DFT results

* tetragonal AlRh5Mg2B2 in P4/mbm, neutral magnesium vacancy, Mg-rich: r²SCAN unrelaxed formation energy 3.22 eV, change of net moment 0.0 μB
* tetragonal ordered AlSb0.5P0.5 in I-42d, neutral phosphorus vacancy, P-rich: r2SCAN+rVV10 unrelaxed formation energy 4.78 eV, change of net moment 1 μB
* tetragonal Ru4Nb5Si4 in I4/m, neutral ruthenium vacancy, Ru-rich: r²SCAN unrelaxed formation energy 2.67 eV, change of net moment 0.0 μB
* 1H-AlCaSi in P-6m2, neutral aluminum vacancy, Al-rich: r²SCAN unrelaxed formation energy 1.12 eV
* rhombohedral ordered ZnSe0.5S0.5 in R3m, neutral sulfur vacancy, S-rich: r²SCAN unrelaxed formation energy 4.61 eV, change of net moment 0.0 μB
* orthorhombic TeO2 (tellurium dioxide) in Fdd2, neutral oxygen vacancy, O-rich: r²SCAN unrelaxed formation energy 3.05 eV, change of net moment 0.0 μB
* LaRu2Al2B in P4/mmm, neutral La vacancy, La-rich: r²SCAN unrelaxed formation energy 4.59 eV, change of net moment 0.0 μB
* triclinic Al3Ca8 in P-1, neutral calcium vacancy, site 2i at 0.27 0.15 0.8, Ca-rich: r²SCAN unrelaxed formation energy 1.30 eV